Calculated properties

[DFT-r2SCAN] amorphous Ga-Zn-O with Ga:Zn = 1:1, Zn atom (bonded to 4 O; 3.78 Å from the defect) at an O vacancy with one H 4.0 Å away (charge -1; as H on metal; the missing O was bonded to 2 Ga and 2 Zn; the metals nearest to the vacant site are Ga at 1.3 Å, Zn at 1.8 Å, Zn at 2.1 Å, Zn at 3.2 Å and Zn at 3.4 Å) (remark: such values missed their lab check; a learned potential made the glass; metals trap two of the electrons): quadrupole coupling C_Q of ⁶⁷Zn = 17.0 MHz, field-gradient asymmetry η = 0.70
[HSE06 on r2SCAN geometries] amorphous In-Zn-O with In:Zn = 1:3, Zn atom (bonded to 4 O at 1.85 to 2.21 Å), undefected host, quenched structure no. 6 (remark: such values missed their lab check; a learned potential made the glass): quadrupole coupling C_Q of ⁶⁷Zn = -39.9 MHz
[LAK on r2SCAN geometries] amorphous Ga-Zn oxide (Ga:Zn = 5:1), Zn atom (bonded to 4 O; 3.19 Å from the defect) at interstitial H (charge -1; as a hydroxyl; nearest metals Ga at 2.5 Å, Ga at 2.8 Å, Ga at 2.8 Å, Ga at 2.8 Å and Zn at 3.2 Å) (remark: such values missed their lab check; a learned potential made the glass; metals trap two of the electrons): quadrupole coupling C_Q of ⁶⁷Zn = 14.3 MHz
[HSE06 on r2SCAN geometries] amorphous Ga-Zn-O with Ga:Zn = 1:2, Zn atom (bonded to 5 O; 2.96 Å from the defect) at an O vacancy holding one H (charge -1; as H on metal; the missing O was bonded to 1 Ga and 2 Zn; nearest metals Zn at 1.5 Å, Ga at 1.6 Å, Zn at 1.9 Å, Ga at 3.2 Å and Zn at 3.2 Å) (remark: such values missed their lab check; a learned potential made the glass; metals trap two of the electrons, and in HSE06 such forms are almost never as stable as charge +1): quadrupole coupling C_Q of ⁶⁷Zn = -16.7 MHz
[HSE06 on r2SCAN geometries] amorphous In-Zn-O with In:Zn = 1:5, Zn atom (bonded to 4 O at 1.95 to 2.11 Å), undefected host, quenched structure no. 4 (remark: such values missed their lab check; a learned potential made the glass): quadrupole coupling C_Q of ⁶⁷Zn = 29.5 MHz
[DFT-r2SCAN] amorphous In-Ga-Zn oxide (In:Ga:Zn = 4:2:3), Zn atom (bonded to 4 O; to 5 O without the defect; 1.92 Å from the defect) at an O vacancy (charge 0; the missing O was bonded to 1 In, 1 Ga and 1 Zn; nearest metals Ga at 1.7 Å, Zn at 1.9 Å, In at 2.4 Å, Zn at 3.0 Å and Zn at 3.5 Å) (remark: such values missed their lab check; a learned potential made the glass): quadrupole coupling C_Q of ⁶⁷Zn = 15.4 MHz, field-gradient asymmetry η = 0.51
[DFT-r2SCAN] amorphous In-Ga-Zn oxide (In:Ga:Zn = 2:1:3), Zn atom (bonded to 4 O at 1.93 to 2.27 Å), defect-free, quenched sample 6 (remark: such values missed their lab check; a learned potential made the glass): quadrupole coupling C_Q of ⁶⁷Zn = 26.6 MHz, field-gradient asymmetry η = 0.62
[DFT-r2SCAN] amorphous In-Zn-O with In:Zn = 2:1, Zn atom (bonded to 4 O; 3.61 Å from the defect) at interstitial H (charge -1; as H on metal; nearest metals Zn at 1.8 Å, In at 1.9 Å, Zn at 2.3 Å, Zn at 2.9 Å and In at 3.5 Å) (remark: such values missed their lab check; a learned potential made the glass; usually not the lowest form at this charge; the sign means little, as η is near 1): quadrupole coupling C_Q of ⁶⁷Zn = -20.4 MHz, field-gradient asymmetry η = 0.99
[LAK on r2SCAN geometries] amorphous In-Zn-O with In:Zn = 1:2, Zn atom (bonded to 4 O; 2.94 Å from the defect) at an O vacancy holding two H (charge +2; as one H on metal and a hydroxyl; the missing O was bonded to 2 In and 2 Zn; nearest metals Zn at 1.9 Å, In at 2.4 Å, Zn at 2.7 Å, In at 2.7 Å and Zn at 3.1 Å) (remark: such values missed their lab check; a learned potential made the glass; the sign means little, as η is near 1): quadrupole coupling C_Q of ⁶⁷Zn = -16.5 MHz
[DFT-r2SCAN] amorphous phase of In-Ga-Zn-O with 3:2:1 cation stoichiometry, Zn atom (bonded to 4 O at 1.87 to 2.03 Å), undefected host, quenched structure no. 5 (remark: such values missed their lab check; a learned potential made the glass): quadrupole coupling C_Q of ⁶⁷Zn = 21.9 MHz, field-gradient asymmetry η = 0.76
[LAK on r2SCAN geometries] amorphous phase of In-Ga-Zn-O with 1:3:6 cation stoichiometry, Zn atom (bonded to 4 O; 3.34 Å from the defect) at an O vacancy (charge +2; the missing O was bonded to 1 Ga and 2 Zn; nearest metals Zn at 2.3 Å, Zn at 2.4 Å, Zn at 2.9 Å, Ga at 3.0 Å and Ga at 3.1 Å) (remark: such values missed their lab check; a learned potential made the glass; includes a lasting rearrangement of the glass; the sign means little, as η is near 1): quadrupole coupling C_Q of ⁶⁷Zn = 10.3 MHz
[HSE06 on r2SCAN geometries] amorphous Ga-Zn-O with Ga:Zn = 1:5, Zn atom (bonded to 3 O; to 4 O without the defect; 2.71 Å from the defect) at interstitial H (charge +1; as a hydroxyl; nearest metals Zn at 2.5 Å, Zn at 2.6 Å, Zn at 2.6 Å, Zn at 2.7 Å and Zn at 2.7 Å) (remark: such values missed their lab check; a learned potential made the glass; includes a lasting rearrangement of the glass): quadrupole coupling C_Q of ⁶⁷Zn = 50.0 MHz
[DFT-r2SCAN] amorphous phase of In-Ga-Zn-O with 1:1:4 cation stoichiometry, Zn atom (bonded to 5 O; 3.94 Å from the defect) at an O vacancy (charge 0; the missing O was bonded to 1 Ga and 2 Zn; nearest metals Ga at 1.5 Å, Zn at 1.7 Å, Zn at 2.2 Å, Zn at 3.1 Å and Zn at 3.2 Å) (remark: such values missed their lab check; a learned potential made the glass): quadrupole coupling C_Q of ⁶⁷Zn = -27.8 MHz, field-gradient asymmetry η = 0.19
[LAK on r2SCAN geometries] amorphous phase of In-Ga-Zn-O with 5:1:6 cation stoichiometry, Zn atom (bonded to 4 O; 3.00 Å from the defect) at interstitial H (charge -1; as a hydroxyl; nearest metals Zn at 2.5 Å, Zn at 2.6 Å, Ga at 2.6 Å, Zn at 2.7 Å and Zn at 3.0 Å) (remark: such values missed their lab check; a learned potential made the glass; it may ionize in a larger cell; metals trap two of the electrons, and in HSE06 such forms are almost never as stable as charge +1; includes a lasting rearrangement of the glass): quadrupole coupling C_Q of ⁶⁷Zn = 21.6 MHz
[LAK on r2SCAN geometries] amorphous In-Ga-Zn oxide (In:Ga:Zn = 3:1:2), Zn atom (bonded to 5 O; 3.78 Å from the defect) (the lower in coupling of 2 such) at an O vacancy with one H 2.8 Å away (charge -1; as H on metal; the missing O was bonded to 2 In, 1 Ga and 1 Zn; the metals nearest to the vacant site are In at 1.5 Å, In at 2.1 Å, Zn at 2.2 Å, Ga at 2.2 Å and Ga at 3.4 Å) (remark: such values missed their lab check; a learned potential made the glass; metals trap two of the electrons, and in HSE06 such forms are almost never as stable as charge +1): quadrupole coupling C_Q of ⁶⁷Zn = -25.3 MHz
[HSE06 on r2SCAN geometries] amorphous phase of In-Ga-Zn-O with 1:1:2 cation stoichiometry, Zn atom (bonded to 4 O; 2.77 Å from the defect) at an O vacancy holding two H (charge +2; as one H on metal and a hydroxyl; the missing O was bonded to 1 Ga and 2 Zn; nearest metals Ga at 1.9 Å, Zn at 2.0 Å, Zn at 2.5 Å, Ga at 3.3 Å and Zn at 3.4 Å) (remark: such values missed their lab check; a learned potential made the glass): quadrupole coupling C_Q of ⁶⁷Zn = 29.9 MHz